Calculated properties

compound	symmetry	method	energy of formation [eV per atom]
Cs$_{2}$PbHgF$_{6}$	Fm$\bar{3}$m	r2SCAN meta-GGA	-2.45
ScPd7Si2	I4/mmm	r2SCAN meta-GGA	-0.77
Na$_{3}$Sr$_{2}$PaSe$_{6}$	C2/m	r2SCAN+rVV10	-1.81
Na(NH$_{3}$)I	P2$_{1}$/m	r2SCAN+rVV10	-0.73